According to PBEsol, HfNb2 in #63 has a frequency of the lowest Γ-point optical mode (negative values denote imaginary frequencies) of 67.58 cm⁻¹.

According to PBEsol0, KBrCl2 in #166 has a calculated band gap E_g of 4.58 eV.

At the SevenNet-0 (machine-learned potential) level, InAlGa2O6 in Cm shows a B_0 of 145 GPa.

At the r2SCAN level, LuPb in #63 (on the lattice of ScPb) (remark: without LO-TO splitting) shows a highest phonon wavenumber at q = 0 (without LO–TO splitting) of 147 cm⁻¹.